Simulation summary

bare Co(0001) slab, tetrakis(dimethylamido)hafnium adsorbed on a full inhibitor layer of butanethiol (bound by BuSH → C4H9S* + ½ H2; 6.1 per nm²), less one molecule per cell,, in-plane cell area 1.47 nm² by transition-state theory on optB88-vdW//r2SCAN+rVV10 (remark: not checked against measurements; with estimated vibrations) → lg(k_des/s⁻¹), molecular desorption, T = 150 °C 10.9, lg(k_des/s⁻¹), molecular desorption, T = 250 °C 12.4
the reaction RuF* → Ru* + F* on Ru(0001) precovered with 5.9 N per nm², 1.02 nm² cell by RPBE//rev-vdW-DF2 (remark: the layer rearranges into a higher form than its reference, and a lower one may exist) → barrier height from the adsorbed reactant to the transition state 1.20 eV, reverse Ea relative to isolated adsorbed products 0.31 eV, ΔEa,app (covered − clean), with gas-phase reference states 0.51 eV
isolated system of one neutral helium atom and one neutral platinum atom, zero of energy at infinitely separated atoms, lowest electronic state obtained by scalar-relativistic ωB97M-V (remark: not checked against measurements; lacks spin-orbit coupling, which matters here) → two-body interaction energy at 2 Å separation 0.303 eV, two-body interaction energy at 2.2 Å separation 0.172 eV, two-body interaction energy at 2.4 Å separation 0.105 eV, two-body interaction energy at 2.6 Å separation 0.069 eV
native copper oxide modeled as Cu2O(100) with 5.6 bridging OH nm⁻², reaction O-H* + HfCp(NMe2)3 → O-Hf(C5H5)(NMe2)2* + HNMe2 (HfCp(NMe2)3 = (cyclopentadienyl)tris(dimethylamido)hafnium), supercell area 1.43 nm², p_gas = 10 Pa by transition-state theory on optB88-vdW//r2SCAN+rVV10 (remark: r2SCAN+rVV10 missed its lab check on sticking probabilities) → Arrhenius activation energy of the surface reaction starting from the adsorbed state at 250 °C 0.19 eV, log10 of the rate constant from the adsorbed state in s⁻¹ at 250 °C 9.7, decadic logarithm of the reverse reaction rate constant, k in s⁻¹, at 250 °C 6.8, log10 of the reaction probability at 250 °C 0.0
orthorhombic NiSi (Pnma), random substitution of silicon by boron, mean over directions with stationary atoms, defect-to-lattice-site ratio 6.2:100, or 12% of the silicon positions by LDA + Kubo-Greenwood on PBEsol geometries (remark: not checked against measurements; the extrapolation to zero broadening is over 20% unsure; a cell changed shape, which a film might not allow) → residual (zero-temperature) resistivity 18.9 μΩ-cm, residual resistivity per unit defect concentration 3.0 μΩ cm per % of sites
zircon-type HfSiO4, B(Si) defect, charge +1, spin 1, about C2v symmetry, nucleus: O with 1 Si at 1.63 Å and 2 Hf at 2.07 to 2.39 Å, 2.82 Å from the atom with the most spin, mean of 2 alike by HSE (remark: a lower, rearranged state exists) → isotropic ¹⁷O HFCC -3.87 MHz, anisotropic ¹⁷O hyperfine coupling constant b (A∥ = a + 2b) -2.39 MHz, Voronoi spin population of the atom 0.037 electrons, s-projected spin magnetization within the atom's PAW sphere 0.001 electrons, p contribution to the site's PAW-sphere spin magnetisation 0.034 electrons
isolated system of one neutral palladium atom and one neutral platinum atom, lowest-energy state found, zero impact parameter, as a function of c.m. collision energy by scalar-relativistic Hartree-Fock (remark: not checked against measurements; lacks spin-orbit coupling, which matters here) → internuclear separation at closest approach for E = 1 eV 2.120 Å, internuclear separation at closest approach for E = 3 eV 1.981 Å, internuclear separation at closest approach for E = 10 eV 1.738 Å, internuclear separation at closest approach for E = 30 eV 1.494 Å, internuclear separation at closest approach for E = 100 eV 1.215 Å
amorphous In-Ga oxide (In:Ga = 1:1), O atom (bonded to 3 In and 1 Ga at 1.92 to 2.42 Å), defect-free, quenched sample 1 by LAK on r2SCAN geometries (remark: such values missed their lab check; a learned potential made the glass) → ¹⁷O quadrupolar coupling constant C_Q -3.60 MHz
gas-phase reaction GaF3(SMe2) → GaF3 + Me2S by a collision-limit estimate on r2SCAN-D4//PBE0-D3(BJ) (remark: not checked against measurements) → upper limit of log10 k∞ (k∞ in s⁻¹) at 200 °C 2.6, upper limit of log10 k∞ (k∞ in s⁻¹) at 300 °C 5.2, upper limit of log10 k∞ (k∞ in s⁻¹) at 400 °C 7.0
monoclinic HfO2 (P2_1/c), N(O)-V(O), charge state -1, at the O site coordinated by 4 Hf at 2.14–2.25 Å by r²SCAN → average Bader charge of 2 Hf atoms 1.7 Å from the defect center 2.38 e, average Bader charge of 2 O atoms 2.8 Å from the defect center -1.31 e, Q_O (Bader, single atom at r = 2.9 Å from the defect centre) -1.37 e, Hf QTAIM charge (single atom, 2.9 Å from the defect centre, lower-valued of 2 site types there) 2.01 e, partial charge q from Bader analysis of one Hf atom 2.9 Å away from the defect center, the higher in signed value of 2 types there 2.60 e, average Bader charge of 2 O atoms 3.0 Å from the defect center -1.36 e
dissociation of adsorbed NH3 into NH2* and H* on Si-terminated NbSi2(10-12) by RPBE//rev-vdW-DF2 → barrier height from the adsorbed reactant to the transition state 1.16 eV, transition-state energy relative to the gas-phase reactant 0.70 eV
β-Si3N4 (P6_3/m), As(Si) defect, charge -2, spin 1/2, about C1 symmetry, nucleus: N with 3 Si at 1.72 to 1.75 Å, 3.06 Å from the atom with the most spin by HSE (remark: this charge is never the stable one) → nitrogen-14 hyperfine interaction tensor eigenvalue closest to zero 3.90 MHz, nitrogen-14 hyperfine interaction tensor eigenvalue with the middle absolute value 3.96 MHz, largest-magnitude principal value of the ¹⁴N hyperfine tensor 9.50 MHz, core-polarization correction to the ¹⁴N Fermi-contact hyperfine coupling -1.66 MHz
AlCl3* → AlCl2* + Cl* on Ir(111) by optB88-vdW//rev-vdW-DF2 (remark: this method puts whole depositions too far uphill) → ΔE_rxn (species adsorbed separately) 0.04 eV
amorphous In-Zn oxide (In:Zn = 1:1), O atom (neighbours Zn at 1.95 Å (which has 5 O), Zn at 1.98 Å (4 O), Zn at 2.07 Å (5 O), In at 2.24 Å (6 O)), defect-free, quenched sample 2, 1 eV broadening, energy scale calibrated to ZnO's measured peak by LAK with a full core hole on r2SCAN geometries (remark: not checked against measurements; a learned potential made the glass) → σ_peak (O K-edge absorption, 1st of 2 peaks) 0.95 Mb, X-ray absorption cross-section σ at the 2nd of 2 O K-edge peaks 1.12 Mb
orthorhombic Ni2Si (Pnma), C(i) defect, in equilibrium with CH4 and H2 at 1 bar each, compound phases excluded by r2SCAN+rVV10 on rescaled r2SCAN geometries (remark: not checked against measurements) → base-10 logarithm of the solid solubility of carbon at 100 °C in atoms per matrix atom -45.0, base-10 logarithm of the solid solubility of carbon at 400 °C in atoms per matrix atom -22.9, base-10 logarithm of the solid solubility of carbon at 800 °C in atoms per matrix atom -12.4
orthorhombic Al2Ti (Cmmm), Al_Ti-V_Ti pair, in the setting with a < b by RPBE + transition-state theory with r2SCAN vibrations (remark: the same calculation in r2SCAN missed its lab check on diffusion in compounds; uses lower magnetic states in which it wasn't relaxed) → log10 of the defect diffusion coefficient along the a axis in cm²/s at 300 °C -21.1
reaction Cu(iPr-amd)* → Cu* + iPr-amd* on Al-terminated θ-CuAl2(001), iPr-amd: N,N'-diisopropylacetamidinate by RPBE//rev-vdW-DF2 (remark: this method puts whole depositions too far uphill; the surface itself rearranges) → ΔE_rxn (species adsorbed separately) 0.02 eV
gaseous ZnMeI, name: iodo(methyl)zinc by binary-encounter-Bethe (BEB) theory on Hartree-Fock orbitals with an ωB97M-V threshold (remark: not checked against measurements) → ⟨σ_ion v⟩ for Maxwellian electrons at kT_e = 2 eV 6.2e-16 m³/s, ⟨σ_ion v⟩ for Maxwellian electrons at kT_e = 3 eV 4.2e-15 m³/s, ⟨σ_ion v⟩ for Maxwellian electrons at kT_e = 5 eV 2.3e-14 m³/s, ⟨σ_ion v⟩ for Maxwellian electrons at kT_e = 10 eV 9.8e-14 m³/s
B-Ta2O5, Ga(Ta) defect by r²SCAN → distance between Ga and its nearest neighbor O in the 0 charge state 1.85 Å, off-center displacement of Ga (charge state 0) 0.22 Å, distance between Ga and its nearest neighbor O in the -1 charge state 1.92 Å, off-center displacement of Ga (charge state -1) 0.15 Å, distance between Ga and its nearest neighbor O in the -2 charge state 1.90 Å, off-center displacement of Ga (charge state -2) 0.08 Å
gaseous BH3(OH2), name: aquatrihydridoboron by r2SCAN-D4//ωB97X-D3(BJ) (remark: not checked against measurements) → vertical ionization potential 10.80 eV, adiabatic ionization potential 9.25 eV
the reaction Al(C2H5)3* + RuCl2(CO)3* → Al(C2H5)3Cl* + RuCl(CO)3* on Al-terminated RuAl(100) by RPBE//rev-vdW-DF2 (remark: only an estimate, as no saddle converged) → activation energy Ea (reference: reactants adsorbed separately) 0.55 eV
4H-SiC(000-1) with hydrogen surface termination, reaction SiH4(g) + H* → SiH3* + H2(g) (exchange with a surface group; the molecule's Si atom gives one of its own H atoms to the leaving group, and takes the surface's) at a surface C atom, A_cell = 0.98 nm² by r2SCAN+rVV10 (remark: an unconfirmed saddle) → ΔZPE (adsorbed reactants → transition state) -0.25 eV, vibrational zero-point contribution to the saddle-point energy relative to the reactants at infinite separation -0.23 eV
isolated system of one neutral bromine atom and one neutral tungsten atom, lowest-lying state found, rV(r)/(Z_1Z_2) in atomic units by scalar-relativistic r2SCAN (remark: not checked against measurements; lacks spin-orbit coupling, which matters here) → Coulomb screening factor for atoms 1.8 Å apart 0.000140, Coulomb screening factor for atoms 2 Å apart -8.54e-05, Coulomb screening factor for atoms 2.2 Å apart -0.000195
Al-doped wurtzite Ga0.75Sc0.25N with Al on 16.7% of cation sites, zero stress, single Ga28Sc12Al8N48 SQS, homogeneous polarization switching via the nonpolar h-BN-like phase by GGA-PBEsol (remark: not checked against measurements) → switching barrier Eb 213.1 meV per formula unit, ΔE(reversed − initial), same dopant site occupancy 0.8 meV per formula unit
dissociation of adsorbed HI into adsorbed H and I on Hf/N-terminated HfN(100) by RPBE//rev-vdW-DF2 (remark: probably too high; no saddle, as the path falls straight to the products; a reactant or product has no intact minimum) → E_max(proposed path) − E(gas-phase reactant) -0.13 eV
missing O atom near the interface of amorphous SiO2 with amorphous InGaZnO4, atomistic model 2, d = 5.7 Å from interface 1 into a-SiO2, local coordination 2 × Si by HSE (remark: one site in one model; this method missed its lab check) → effective correlation energy U for defect charge q = +1 -2.56 eV
added Ru atom in a-La2O3, charge state +3, EF at midgap, averaged over the lowest-energy site of each cell by PBEsol on r2SCAN geometries (remark: not checked against measurements; a learned potential made the glass; the glass settled further in some cells; this method may prefer other sites) → solution energy relative to bulk Ru 1.75 eV, dissolution energy with respect to a free Ru atom -6.02 eV
InP (F-43m), in uniaxial strain normal to (111), lateral lattice held by r²SCAN → d(In–P) of the most stretched bond at tensile strain ε = 15% 2.920 Å, d(In–P) of the most stretched bond at tensile strain ε = 18% 3.050 Å
Pca2₁ HfO2 with 12.5% Bi on cation sites, compensated by vacancies on 3.12% of O sites, fully relaxed at zero stress, one Hf28Bi4O62 special quasirandom structure, uniform switching path that exchanges the polar and spacer layers by GGA-PBEsol (remark: the same calculation in r2SCAN+rVV10 missed its lab check; real films switch at far lower fields) → intrinsic coercive field from the maximum slope of the switching path, forward 11.4 MV/cm, intrinsic coercive field for backward switching, from the steepest slope of the energy path 4.5 MV/cm
Al–I bond cleavage (Al(CH3CH(CH2)CH3)3I* → Al(CH3CH(CH2)CH3)3* + I*) on the Al/Sc termination of Al3Sc(111) by harmonic transition-state theory on RPBE//rev-vdW-DF2 → log10 of the site-normalized backward rate constant in s⁻¹ at unit coverages, 300 °C 10.5
diamond cubic Si (Fd-3m), S(Si)-Ni(i), total magnetic moment 0 μB for q = +2 and 1 μB for q = +1 by HSE (remark: such values missed their lab check) → PL band width W(0 K) for electron capture by the +2 state 0.06 eV, spectral width of the emission at T = 0 K (h⁺ capture, initial q = +1) 0.12 eV
amorphous InGaZnO4 (cooled at 270 K/ps), O atom (bonded to 2 In and 1 Ga; 3.28 Å from the defect) at an O vacancy (charge +2; the missing O was bonded to 2 In, 1 Ga and 1 Zn; nearest metals In at 2.3 Å, Zn at 2.5 Å, In at 3.0 Å, Ga at 3.3 Å and Ga at 3.4 Å) by r²SCAN (remark: such values missed their lab check; a learned potential made the glass; includes a lasting rearrangement of the glass) → ¹⁷O quadrupolar coupling constant C_Q 5.71 MHz, η (EFG) 0.13